r2SCAN+rVV10 gives the point defect Sn_{Mo} in 2H-molybdenum ditelluride (space group P63/mmc) (remark: this charge state isn't settled) a Bader charge of the Sn atom (defect charge +1) of 0.85 e and a Bader charge of the Sn atom (defect charge 0) of 0.85 e.